Within LDA, a nanosheet of MoSeTe (space group P6_3mc) (1 layer) (remark: doubtful: it includes the strain energy of another functional's geometry) is found to have an E_f of -0.44 eV/atom.
Within PBE, Ti2CN (space group P4/mmm) is found to have a lattice constant a of 3.032 Å and a unit cell dimension c of 4.290 Å.
InAlAsSb (space group R3m) was studied in PET-OMat-S (machine-learned potential), where its cell volume per atom equals 29.7 Å³/atom.
Within BLYP, the Rh3Al(0001) surface (space group P6_3/mmc) (4.3 Å film) is found to have a theoretical VBM–CBM gap of 0.00 eV.